compound	space group	system	functional	theoretical band gap [eV]	experiment
HfPtS3Te	P3m1	-	HSE06 hybrid DFT	0.75	-
platinum(IV) sulfide	#186	-	HSE12s	1.52	PtS2 (P-3m1): band gap = 0.95 eV
PbZn3Te4	#160	-	r²SCAN+D3(BJ)	0.85	-
ordered Nb3In0.25Al0.75	#47	under uniaxial strain of +1.5% in the [010] direction, other dimensions fixed	vdW-DF-C09	0.00	-